Formula, Space group, Theory, Remark, ΔE_mix vs. I-42m Cu2ZnGeTe4 and I-42m Cu2ZnGeS4 [meV/atom]
Cu2ZnGeTe2S2, Fmm2, HISS, doubtful: it includes the strain energy of another functional's geometry, 67.01